B2ErIr3 (space group P6/mmm, no. 191) by r2SCAN -> colour CIELAB (L*) 80, colour CIELAB (a*) -3, colour CIELAB (b*) 9, colour CIELAB (C*) 10
LaSe4Y3 (space group P63/mmc, no. 194) by r2SCAN+rVV10 -> colour CIELAB (L*) 74, colour CIELAB (a*) 8, colour CIELAB (b*) 49, colour CIELAB (C*) 49
IrSr2Zn2 (space group C2/m, no. 12) by r2SCAN -> colour CIELAB (L*) 78, colour CIELAB (a*) -3, colour CIELAB (b*) 1, colour CIELAB (C*) 3
Y4Pd15Sn (space group P4/mmm) by r2SCAN -> colour CIELAB (L*) 76, colour CIELAB (a*) 2, colour CIELAB (b*) -7, colour CIELAB (C*) 7
BaNiIrGa (space group R3m) by r2SCAN -> colour CIELAB (L*) 78, colour CIELAB (a*) 0.00, colour CIELAB (b*) 8, colour CIELAB (C*) 8
Zr2Ni2Cu (space group Immm) by r2SCAN -> colour CIELAB (L*) 79, colour CIELAB (a*) 0.00, colour CIELAB (b*) 0.00, colour CIELAB (C*) 0.00
AgCu6Sn (space group P-6m2, no. 187) by r2SCAN -> colour CIELAB (L*) 86, colour CIELAB (a*) 6, colour CIELAB (b*) 8, colour CIELAB (C*) 10
Ca3N2Sn2 (space group I4/mmm, no. 139) by r2SCAN -> colour CIELAB (L*) 64, colour CIELAB (a*) 7, colour CIELAB (b*) -5, colour CIELAB (C*) 9
AsSeY (space group I4/mmm, no. 139) by r2SCAN -> colour CIELAB (L*) 67, colour CIELAB (a*) 14, colour CIELAB (b*) 20, colour CIELAB (C*) 24
SmRu2 (space group P63/mmc) by r2SCAN -> colour CIELAB (L*) 84, colour CIELAB (a*) 0.00, colour CIELAB (b*) 4, colour CIELAB (C*) 4
As5CaLa4 (space group Immm, no. 71) by r2SCAN+rVV10 -> colour CIELAB (L*) 59, colour CIELAB (a*) -1, colour CIELAB (b*) 1, colour CIELAB (C*) 1
La2RhPtIn4 (space group Amm2) by r2SCAN -> colour CIELAB (L*) 78, colour CIELAB (a*) 1, colour CIELAB (b*) 0.00, colour CIELAB (C*) 1